Compound	Space group	Case	Functional	Remark	Result
amorphous InGaZnO4 with a surface OH density of 6.9 nm⁻²	-	C atom (bonded to 3 H and N; C-N 1.46 Å; one of 2 alike) of intact adsorbed Hf(NEtMe)4, surface coverage 0.43 nm⁻²	PBEsol ΔSCF on r²SCAN+rVV10 geometries	its lab check passed, but had no case like this; one small patch, and a learned potential made the glass; the surface is metastable, as it has a lower form; at best metastable, as a reacted form is lower	core-level C 1s binding energy (from the vacuum level of the adsorbate-free surface, calibrated to one measured line) 289.75 eV
zinc-blende ZnS	F-43m, #216	S vacancy, net magnetization 0 μB (q = +2), 1 μB (q = +1)	r²SCAN	one charge is never the lowest (negative U); from an extrapolated curve; such barriers missed their lab check, and real ones can be far lower	classical capture barrier from the configuration-coordinate curves (electron capture at charge +2) 0.03 eV
hexagonal ZrB2 (zirconium diboride)	P6/mmm, #191	Nb diffusing by the vacancy mechanism, on the Zr sublattice, in a pair with one Zr vacancy	PBEsol on r²SCAN geometries	the same calculation in r2SCAN missed its lab check; may not be converged with the cell's size	activation energy of diffusion at a fixed vacancy concentration 6.55 eV
three-pulse thermal ALD process for WSi2 with WO2Cl2 first, SiH4 second and H2 third on Si-terminated tetragonal WSi2(112)	-	doses: 10 Pa for 2 s then 100 Pa for 10 s then 100 Pa for 10 s, with 5 s purges	a mean-field microkinetic model on RPBE//rev-vdW-DF2 (worse than guessing on published processes)	this model missed its lab check; some by-products' volatility is assumed; saturation is unsure, as dense layers rebuild the surface; no growth of WSi2, with solid SiO2 favoured; that may be false, as this functional puts deposition too far uphill	net Si growth per cycle (100 °C) 0.00 atoms/nm²; net W growth per cycle (100 °C) 0.0090 atoms/nm²; net Si growth per cycle (300 °C) 0.029 atoms/nm²; net W growth per cycle (300 °C) 0.00 atoms/nm²
0.25 ML O(fcc)/Ir(111)-(2×2)	-	C atom (bonded to 2 H and O, and to Ir of the surface) of intact adsorbed HCHO, surface coverage 0.98 nm⁻²	r²SCAN+rVV10	at best metastable, as a reacted form is lower	bond length C-H 1.09 Å; bond length C-O 1.42 Å; bond length C-Ir (to the surface) 2.08 Å; height above the adsorbate-free surface's top heavy atom 0.8 Å
(111) facet of Y2O3 in the bixbyite structure, hydroxylated to 3.1 bridging OH per nm²	-	surface Y atom (bonded to 6 O, and to Cl of the adsorbate; 1.4 Å below the adsorbate-free surface's top heavy atom) beside the adsorbed product of the step O-H* + TiCl4 → O-TiCl3* + HCl, surface coverage 0.52 nm⁻²	r²SCAN+rVV10	the product may have lower forms	shortest bond length Y-O 2.23 Å; longest bond length Y-O 2.58 Å; bond length Y-Cl (to the adsorbate) 2.98 Å
ZnO (zinc oxide)	-	Tc at the Zn position, charge +2, spin 1/2, about Cs symmetry, nucleus: Zn with 4 O at 1.92 to 2.10 Å, 3.04 Å from the atom with the most spin, mean of 2 alike	r²SCAN on HSE06 geometries	the ground state is unsure	quadrupole coupling eQVzz/h of ⁶⁷Zn 30.6 MHz; net spin on the atom (in its Voronoi cell) 0.002 electrons
extra Sr atom in OSG (SiCOH) with a CH3:Si ratio of 1:3	-	net charge +2, mean of the cells	r²SCAN	the glass is a bond-switching model	Bader charge of Sr (at the start of migration) 1.71 e; net spin moment (at the start of migration) 0.0 μB; distance from Sr to its nearest atom (at the start of migration) 2.55 Å; strain energy of the glass (at the start of migration) 1.33 eV
the aqueous oxidation of the Ge-H bond of Ge(SiH3)3-H (a cluster model of SiGe) by H2O2 with HF	-	3 further explicit waters, etchant at 1 mol/L, its parts already together, one-step oxidation	ωB97M-V/SMD//B3LYP-D4	this method missed its lab check; probably too high, as this functional overestimates saddles with a long O-O bond	Gibbs energy of the transition state relative to the separated reactants (Ge-O forms, H-O forms, Ge-H breaks, O-O breaks and H transfer, 25 °C) 146.5 kJ/mol
NiSi2	Fm-3m	Y migration by the vacancy mechanism, on Ni's site, paired with a vacancy of Ni	RPBE on r²SCAN geometries	the same calculation in r2SCAN missed its lab check	activation energy of diffusion at a fixed vacancy concentration 0.55 eV
SiGe (F-43m) with Mn on 3.12% of the Si sites (7.3×10²⁰ cm⁻³)	-	ordered alloy, periodic array of neutral dopants, at the undoped r2SCAN lattice, no spin-orbit coupling	TASK on r²SCAN geometries	not checked against measurements; its carriers are neither clearly free nor bound; the valence band edge is ill-defined	calculated mean energy of the majority-spin impurity band in the gap (above the valence band edge) 0.24 eV; calculated bottom of the majority-spin impurity band in the gap (above the valence band edge) 0.02 eV; calculated top of the majority-spin impurity band in the gap (above the valence band edge) 0.55 eV; filling of the majority-spin impurity band in the gap 4 %; share on Mn of the majority-spin impurity band in the gap 18 %; share on Mn's neighbors of the majority-spin impurity band in the gap 30 %
the reaction TiBr4* → TiBr3* + Br* on Al-terminated Al3Ti(110) precovered with 3.6 CH3CH(CH2)CH3 per nm²	-	1.4 nm² cell	harmonic transition-state theory on RPBE//rev-vdW-DF2	the program warned about an electronic state; an adsorbed state may be short-lived; the layer rearranges into a higher form than its reference, and a lower one may exist; may be too fast, as any rise to the separated fragments isn't counted; the reactant is unbound in this method, so this means little	log10 of the forward rate constant in s⁻¹ (200 °C) -21.2; log10 of the forward rate constant in s⁻¹ (300 °C) -15.5; log10 of the forward rate constant in s⁻¹ (400 °C) -11.5
non-crystalline La2Hf2O7	-	reaction Hf-O + NH3 → Hf-NH2 + H-O of one molecule with one Hf-O bond, lowest identified by screening such bonds	PBE0-D3(BJ) on r²SCAN+rVV10 geometries	barely checked against measurements; a learned potential made the glass; probably about 0.2 eV too low, to judge by coupled cluster on molecules; the search is unsure in glasses with a metal; the attacked bond doesn't fully break; a higher saddle may lie on the way	transition-state energy (relative to the free gas and the empty glass) 0.60 eV
m-hafnium oxide	-	S at the O position paired with Ti at the Hf position, charge +4, at a 3-fold site of O, C1 symmetry, local vibrational mode: the highest of 2, mainly a stretch of O-S	r²SCAN	-	share of the mode's kinetic energy (on an O 1.56 Å from the defect's S) 0.66; share of the mode's kinetic energy (on the defect's S) 0.28
alpha-cristobalite SiO2 (101) surface carrying 4.9 × 10¹⁴ single silanols/cm²	-	band of the O-H stretch of weakly hydrogen-bonded OH bonded to Si (one mode per cell) at the reacting site before the step O-SiMe3* + InMe3 → O-InMe2* + SiMe4 (earlier: SiMe3(NMe2) binds at O-H and loses NMe2 as HNMe2), cell area 1.6 nm²	GGA-PBEsol	-	mean length of the stretching bonds 0.978 Å
cubic ordered Mg0.125Zn0.875Se	F-43m, #216	Sn at the Zn position, atomically ordered alloy, substitution at the 4b Wyckoff site, 4 neighbouring Se atoms, average site–Se distance 2.47 Å	HSE	-	distance from the Sn atom to its nearest neighbour, Se (charge +2) 2.56 Å; displacement of the Sn atom from the lattice site (charge +2) 0.02 Å; distance from the Sn atom to its nearest neighbour, Se (charge +1) 2.68 Å; displacement of the Sn atom from the lattice site (charge +1) 0.03 Å; distance from the Sn atom to its nearest neighbour, Se (charge 0) 2.79 Å; displacement of the Sn atom from the lattice site (charge 0) 0.38 Å
non-crystalline TiSi2O6	-	reaction Si-O + H2O → Si-OH + H-O of one molecule with one Si-O bond, at one 1.61 Å bond picked as typical, with the attacked Si bonded to 4 O, and the leaving O to 1 Si and 1 Ti at an angle of 139° to the bond, before the molecule comes	r²SCAN+rVV10	a learned potential made the glass	Bader charge of the attacked Si 3.27 e; Bader charge of the leaving O -1.40 e
GaN (gallium nitride)	-	Cd at the Ga position paired with Ge at the Ga position, most stable geometry for each charge state	HSEsol	not checked against measurements	transition level above valence band (+1/0) 0.12 eV; pressure coefficient of the transition level's height above the valence band (+1/0) -2 meV/GPa; pressure coefficient of the transition level's depth below the conduction band (+1/0) 39 meV/GPa
S substituting Cu at the metastable Σ5 (310)[001] symmetrical tilt grain boundary of θ-CuAl2	-	1 solute atom per 0.91 nm²	r²SCAN	not checked against measurements	free-surface segregation energy from its most stable form, off the lattice sites beside an empty Cu site, in bulk CuAl2 (negative if bound) (solute at its most stable site on either fracture surface) -2.23 eV
argutite (germanium dioxide)	-	N at the O position paired with an O vacancy, charge +1, nearly C2v symmetry, atom: the defect's N, with 3 Ge as neighbours	r²SCAN	-	single-atom (Einstein) wavenumber (stiffest axis, with all other atoms held) 891 cm-1; single-atom (Einstein) wavenumber (middle axis, with all other atoms held) 694 cm-1; single-atom (Einstein) wavenumber (softest axis, with all other atoms held) 367 cm-1
vapor-phase conversion of PtHCl(CO)2 and SiH4 into PtH2(CO)2 and SiH3Cl by exchange of ligands	-	-	CCSD(T)//ωB97X-D3(BJ)	not checked against measurements; its basis overbinds saddles with such heavy atoms, so the barrier is probably too low	transition-state enthalpy at 298 K (relative to the separated reactants, singlet path, step 1 of 2) 64.1 kJ/mol
monoclinic (P21/c) Hf0.5Zr0.5O2 with Sc on 6.25% of the cation sites and W on 3.12% of the cation sites	-	stress-free, one quasi-random Zr15Hf14Sc2WO64 cell	HSE06 on r²SCAN+rVV10 geometries	not checked against measurements	calculated band gap (counting any defect levels) 3.85 eV
4H-silicon carbide	P6_3mc, #186	Be at the Si position paired with Ga at the Si position, most stable geometry for each charge state	HSE	the pair may not be bound; not checked against measurements	change in formation energy at a hydrostatic volume change of -1.5% (charge -2, Fermi level at the valence band top) 88 meV; change in formation energy at a hydrostatic volume change of +1.5% (charge -2, Fermi level at the valence band top) -94 meV; change in formation energy at -2% biaxial strain in the (001) plane (charge -2, Fermi level at the valence band top) -54 meV; change in formation energy at +2% biaxial strain in the (001) plane (charge -2, Fermi level at the valence band top) -399 meV; change in formation energy at -1% strain under uniaxial stress along [100] in the most favourable orientation (charge -2, Fermi level at the valence band top) -163 meV; change in formation energy at +1% strain under uniaxial stress along [100] in the most favourable orientation (charge -2, Fermi level at the valence band top) -137 meV
heavily In-doped diamond (Fd-3m, doping concentration 5.5 × 10²¹ cm⁻³, 3.12% of C lattice sites)	-	periodic dopants in the neutral charge state, lattice vectors of the r2SCAN-relaxed undoped host, spin-orbit effects omitted	TASK on r²SCAN geometries	not checked against measurements; its carriers are neither clearly free nor bound; the valence band edge is ill-defined	calculated mean energy of the In p level in the gap (above the valence band edge) 0.23 eV; calculated bottom of the In p level in the gap (above the valence band edge) -0.14 eV; calculated top of the In p level in the gap (above the valence band edge) 0.73 eV; filling of the In p level in the gap 100 %; share on In of the In p level in the gap 28 %